DFT results

At the LDA level, a (100) slab of orthorhombic Bi2Se3 [#62] (film thickness 17.5 Å) shows an electron affinity (EA) of 4.58 eV.